Computed values

At the r2SCAN level, Cl solute at the Σ3 (111)[1-10] STGB in fcc Ir (0.77 nm² per solute atom) (remark: this method missed its lab check) shows a segregation energy from a substitutional site in bulk Ir (negative if bound) (most stable site) of -0.19 eV.